bare Cu(111), surface Cu atom (bonded to 9 Cu, and to S of the adsorbate; level with the adsorbate-free surface's top heavy atom) beside intact adsorbed SF4, coverage 1.14 per nm² by RPBE ΔSCF on r²SCAN+rVV10 geometries (remark: its lab check passed, but had no case like this) -> Cu 2p3/2 BE (vs. EF, one-point calibration to experiment) 933.01 eV, Cu 2p3/2 core-level shift with respect to the substrate line 0.20 eV